gas-phase reaction GeH4 → GeH2 + H2 by transition-state theory on ωB97M-V//PBE0-D3(BJ) (remark: not checked against measurements) -> log10 of the high-pressure rate constant in s⁻¹ (200 °C) -8.8, log10 of the high-pressure rate constant in s⁻¹ (300 °C) -4.7, log10 of the high-pressure rate constant in s⁻¹ (400 °C) -1.9
gas-phase reaction AlCl2(NEtMe) → AlHCl2 + MeN=CHMe by transition-state theory on r²SCAN-D4//PBE0-D3(BJ) (remark: not checked against measurements; the saddle lies below the separated products) -> log10 of the high-pressure rate constant in s⁻¹ (200 °C) -1.2, log10 of the high-pressure rate constant in s⁻¹ (300 °C) 1.3, log10 of the high-pressure rate constant in s⁻¹ (400 °C) 3.0
gas-phase reaction ZrCl3(OiPr) → ZrCl3(OH) + propene by transition-state theory on ωB97M(2)//PBE0-D3(BJ) (remark: not checked against measurements) -> log10 of the high-pressure rate constant in s⁻¹ (200 °C) -11.3, log10 of the high-pressure rate constant in s⁻¹ (300 °C) -6.9, log10 of the high-pressure rate constant in s⁻¹ (400 °C) -3.8
the gas-phase reaction Zr(NiPr2)(OMe)3 → Zr(NHiPr)(OMe)3 + propene by transition-state theory on ωB97M(2)//PBE0-D3(BJ) (remark: not checked against measurements) -> log10 of the high-pressure rate constant in s⁻¹ (200 °C) -18.0, log10 of the high-pressure rate constant in s⁻¹ (300 °C) -12.6, log10 of the high-pressure rate constant in s⁻¹ (400 °C) -8.8
the gas-phase reaction Ti(nPr)(NMe2)3 → TiH(NMe2)3 + propene by transition-state theory on CCSD(T)//PBE0-D3(BJ) (remark: not checked against measurements) -> log10 of the high-pressure rate constant in s⁻¹ (200 °C) -3.2, log10 of the high-pressure rate constant in s⁻¹ (300 °C) -0.4, log10 of the high-pressure rate constant in s⁻¹ (400 °C) 1.6
gas-phase reaction TaF4(NMe2) → TaHF4 + MeN=CH2 by transition-state theory on ωB97M(2)//PBE0-D3(BJ) (remark: not checked against measurements; the saddle lies below the separated products) -> log10 of the high-pressure rate constant in s⁻¹ (200 °C) -8.0, log10 of the high-pressure rate constant in s⁻¹ (300 °C) -4.3, log10 of the high-pressure rate constant in s⁻¹ (400 °C) -1.7
the gas-phase reaction GaCl2(OtBu) → GaCl2(OH) + Me2C=CH2 by transition-state theory on PBE0-D3(BJ) (remark: not checked against measurements) -> log10 of the high-pressure rate constant in s⁻¹ (200 °C) -10.0, log10 of the high-pressure rate constant in s⁻¹ (300 °C) -5.8, log10 of the high-pressure rate constant in s⁻¹ (400 °C) -2.8
gas-phase reaction Si(nPr)(OMe)3 → SiH(OMe)3 + propene by transition-state theory on CCSD(T)//PBE0-D3(BJ) (remark: not checked against measurements) -> log10 of the high-pressure rate constant in s⁻¹ (200 °C) -24.3, log10 of the high-pressure rate constant in s⁻¹ (300 °C) -17.8, log10 of the high-pressure rate constant in s⁻¹ (400 °C) -13.2
gas-phase reaction V(NEtMe)4 → V(NHMe)(NEtMe)3 + C2H4 by transition-state theory on ωB97M(2)//PBE0-D3(BJ) (remark: not checked against measurements) -> log10 of the high-pressure rate constant in s⁻¹ (200 °C) -17.1, log10 of the high-pressure rate constant in s⁻¹ (300 °C) -11.8, log10 of the high-pressure rate constant in s⁻¹ (400 °C) -8.0
the gas-phase reaction Al(nPr)Cl2 → AlHCl2 + propene by transition-state theory on PBE0-D3(BJ) (remark: not checked against measurements; the saddle lies below the separated products) -> log10 of the high-pressure rate constant in s⁻¹ (200 °C) -2.1, log10 of the high-pressure rate constant in s⁻¹ (300 °C) 0.5, log10 of the high-pressure rate constant in s⁻¹ (400 °C) 2.4
gas-phase reaction GeH3F → GeH2 + HF by transition-state theory on PBE0-D3(BJ) (remark: not checked against measurements) -> log10 of the high-pressure rate constant in s⁻¹ (200 °C) -13.3, log10 of the high-pressure rate constant in s⁻¹ (300 °C) -8.5, log10 of the high-pressure rate constant in s⁻¹ (400 °C) -5.1
gas-phase reaction SnMe3(OEt) → SnMe3(OH) + C2H4 by transition-state theory on ωB97M(2)//PBE0-D3(BJ) (remark: not checked against measurements) -> log10 of the high-pressure rate constant in s⁻¹ (200 °C) -15.0, log10 of the high-pressure rate constant in s⁻¹ (300 °C) -9.9, log10 of the high-pressure rate constant in s⁻¹ (400 °C) -6.4
gas-phase reaction SiH3(iPr) → SiH2 + C3H8 by transition-state theory on CCSD(T)//PBE0-D3(BJ) (remark: not checked against measurements) -> log10 of the high-pressure rate constant in s⁻¹ (200 °C) -17.4, log10 of the high-pressure rate constant in s⁻¹ (300 °C) -12.0, log10 of the high-pressure rate constant in s⁻¹ (400 °C) -8.2
gas-phase reaction Cd(OMe)2 → CdH(OMe) + HCHO by transition-state theory on CCSD(T)//PBE0-D3(BJ) (remark: not checked against measurements) -> log10 of the high-pressure rate constant in s⁻¹ (200 °C) -3.9, log10 of the high-pressure rate constant in s⁻¹ (300 °C) -0.9, log10 of the high-pressure rate constant in s⁻¹ (400 °C) 1.2
gas-phase reaction Zn(OiPr)2 → ZnH(OiPr) + Me2CO by transition-state theory on ωB97M-V//PBE0-D3(BJ) (remark: not checked against measurements) -> log10 of the high-pressure rate constant in s⁻¹ (200 °C) -2.2, log10 of the high-pressure rate constant in s⁻¹ (300 °C) 0.4, log10 of the high-pressure rate constant in s⁻¹ (400 °C) 2.3
gas-phase reaction SiH2Br2 → SiHBr + HBr by transition-state theory on ωB97M(2)//ωB97M-V (remark: not checked against measurements) -> log10 of the high-pressure rate constant in s⁻¹ (200 °C) -16.7, log10 of the high-pressure rate constant in s⁻¹ (300 °C) -11.3, log10 of the high-pressure rate constant in s⁻¹ (400 °C) -7.5
gas-phase reaction PH2(OEt) → PH3 + MeCHO by transition-state theory on r²SCAN-D4//PBE0-D3(BJ) (remark: not checked against measurements) -> log10 of the high-pressure rate constant in s⁻¹ (200 °C) -20.6, log10 of the high-pressure rate constant in s⁻¹ (300 °C) -14.6, log10 of the high-pressure rate constant in s⁻¹ (400 °C) -10.4
gas-phase reaction SiH2I2 → SiHI + HI by transition-state theory on PBE0-D3(BJ)//ωB97M-V (remark: not checked against measurements; the saddle lies below the separated products) -> log10 of the high-pressure rate constant in s⁻¹ (200 °C) -11.3, log10 of the high-pressure rate constant in s⁻¹ (300 °C) -6.6, log10 of the high-pressure rate constant in s⁻¹ (400 °C) -3.5
the gas-phase reaction SiH3(vinyl) → SiH4 + C2H2 by transition-state theory on r²SCAN-D4//PBE0-D3(BJ) (remark: not checked against measurements) -> log10 of the high-pressure rate constant in s⁻¹ (200 °C) -28.2, log10 of the high-pressure rate constant in s⁻¹ (300 °C) -20.9, log10 of the high-pressure rate constant in s⁻¹ (400 °C) -15.7
gas-phase reaction ZnH(NHtBu) → Zn + tBuNH2 by transition-state theory on ωB97M(2)//PBE0-D3(BJ) (remark: not checked against measurements) -> log10 of the high-pressure rate constant in s⁻¹ (200 °C) -16.9, log10 of the high-pressure rate constant in s⁻¹ (300 °C) -11.6, log10 of the high-pressure rate constant in s⁻¹ (400 °C) -7.9
gas-phase reaction HfCl3(OiPr) → HfCl3(OH) + propene by transition-state theory on CCSD(T)//PBE0-D3(BJ) (remark: not checked against measurements) -> log10 of the high-pressure rate constant in s⁻¹ (200 °C) -13.4, log10 of the high-pressure rate constant in s⁻¹ (300 °C) -8.7, log10 of the high-pressure rate constant in s⁻¹ (400 °C) -5.3
the gas-phase reaction Si(nBu)F3 → SiHF3 + C4H8, C4H8: 1-butene by transition-state theory on CCSD(T)//PBE0-D3(BJ) (remark: not checked against measurements) -> log10 of the high-pressure rate constant in s⁻¹ (200 °C) -24.5, log10 of the high-pressure rate constant in s⁻¹ (300 °C) -17.9, log10 of the high-pressure rate constant in s⁻¹ (400 °C) -13.3
gas-phase reaction TaEtF4 → TaHF4 + C2H4 by transition-state theory on PBE0-D3(BJ) (remark: not checked against measurements; the saddle lies below the separated products) -> log10 of the high-pressure rate constant in s⁻¹ (200 °C) -4.1, log10 of the high-pressure rate constant in s⁻¹ (300 °C) -1.2, log10 of the high-pressure rate constant in s⁻¹ (400 °C) 0.9
gas-phase reaction SnCl3(StBu) → SnCl3(SH) + Me2C=CH2 by transition-state theory on CCSD(T)//PBE0-D3(BJ) (remark: not checked against measurements) -> log10 of the high-pressure rate constant in s⁻¹ (200 °C) -7.1, log10 of the high-pressure rate constant in s⁻¹ (300 °C) -3.4, log10 of the high-pressure rate constant in s⁻¹ (400 °C) -0.8
gas-phase reaction AlH2(NH2) → AlH + NH3 by transition-state theory on r²SCAN-D4//PBE0-D3(BJ) (remark: not checked against measurements; the program warned about an electronic state) -> log10 of the high-pressure rate constant in s⁻¹ (200 °C) -17.5, log10 of the high-pressure rate constant in s⁻¹ (300 °C) -12.1, log10 of the high-pressure rate constant in s⁻¹ (400 °C) -8.2
gas-phase reaction SiH2Me2 → SiMe2 + H2 by transition-state theory on ωB97M-V//PBE0-D3(BJ) (remark: not checked against measurements) -> log10 of the high-pressure rate constant in s⁻¹ (200 °C) -16.9, log10 of the high-pressure rate constant in s⁻¹ (300 °C) -11.6, log10 of the high-pressure rate constant in s⁻¹ (400 °C) -7.8
gas-phase reaction SiMe3(nPr) → SiHMe3 + propene by transition-state theory on PBE0-D3(BJ) (remark: not checked against measurements) -> log10 of the high-pressure rate constant in s⁻¹ (200 °C) -25.7, log10 of the high-pressure rate constant in s⁻¹ (300 °C) -18.9, log10 of the high-pressure rate constant in s⁻¹ (400 °C) -14.1
the gas-phase reaction SbH2(OSiMe3) → SbH + SiMe3(OH) by transition-state theory on ωB97M(2)//PBE0-D3(BJ) (remark: not checked against measurements; the products need a change of spin) -> log10 of the high-pressure rate constant in s⁻¹ (200 °C) -9.6, log10 of the high-pressure rate constant in s⁻¹ (300 °C) -5.6, log10 of the high-pressure rate constant in s⁻¹ (400 °C) -2.7
gas-phase reaction InMe2(NiPr2) → InMe2(NHiPr) + propene by transition-state theory on ωB97M-V//PBE0-D3(BJ) (remark: not checked against measurements) -> log10 of the high-pressure rate constant in s⁻¹ (200 °C) -16.8, log10 of the high-pressure rate constant in s⁻¹ (300 °C) -11.5, log10 of the high-pressure rate constant in s⁻¹ (400 °C) -7.7
the gas-phase reaction Ti(C5Me5)(OMe)3 → Ti(C5Me5)H(OMe)2 + HCHO by transition-state theory on ωB97M(2)//PBE0-D3(BJ) (remark: not checked against measurements) -> log10 of the high-pressure rate constant in s⁻¹ (200 °C) -12.9, log10 of the high-pressure rate constant in s⁻¹ (300 °C) -8.4, log10 of the high-pressure rate constant in s⁻¹ (400 °C) -5.2
gas-phase reaction BH2(NEt2) → BH + HNEt2 by transition-state theory on CCSD(T)//PBE0-D3(BJ) (remark: not checked against measurements; the saddle lies below the separated products) -> log10 of the high-pressure rate constant in s⁻¹ (200 °C) -35.8, log10 of the high-pressure rate constant in s⁻¹ (300 °C) -26.4, log10 of the high-pressure rate constant in s⁻¹ (400 °C) -20.4
gas-phase reaction BMe2(NEtMe) → BMe2(NHMe) + C2H4 by transition-state theory on r²SCAN-D4//PBE0-D3(BJ) (remark: not checked against measurements) -> log10 of the high-pressure rate constant in s⁻¹ (200 °C) -23.3, log10 of the high-pressure rate constant in s⁻¹ (300 °C) -16.9, log10 of the high-pressure rate constant in s⁻¹ (400 °C) -12.3